First-principles data

With r²SCAN+U, we obtain for CoNiP2O7 [C2, #5] an effective mass of electrons along the crystallographic c axis of 14 m₀.
Calculations on Cu2Ba3O5 [Immm, #71] with r2SCAN meta-GGA yield a m_e* along b of 2.6 m₀ and an effective mass of electrons along the crystallographic c axis of 44 m₀.